Formula	System	Functional	Remark	Adsorption energy (negative if bound) [eV]
SiMe3Cl adsorbed on dried amorphous SiO2, with strained, exposed Si and 1.4 free OH per nm²	undissociated, 0.69 molecules/nm²	r2SCAN+rVV10	this method missed its lab check; one small patch, and a learned potential made the glass; the surface is metastable, as it has a lower form	-0.69
AlMe3 on F-terminated Si(100)-(2×1) with one F per dimer atom	undissociated, 0.85 molecules/nm²	RPBE-D3//r2SCAN+rVV10	not checked against measurements; counts from the monomer, though the vapour can be largely dimers; at best metastable, as a reacted form is lower in r2SCAN+rVV10	-0.28